HSE06 ΔSCF on r²SCAN+rVV10 geometries predicts that a C atom (bonded to 2 N, and to Si of the surface) of intact adsorbed 1,3-dimethylimidazol-2-ylidene on SiO2 (amorphous, 4.1 surface OH per nm²) (adsorbed at an areal density of 0.69/nm²) (remark: its lab check passed, but had no case like this; one small patch, and a learned potential made the glass; the surface is metastable, as it has a lower form; at best metastable, as a reacted form is lower) has a C 1s core ionization energy (relative to the vacuum level of the surface with no adsorbate, calibrated using one experimental peak) of 292.34 eV.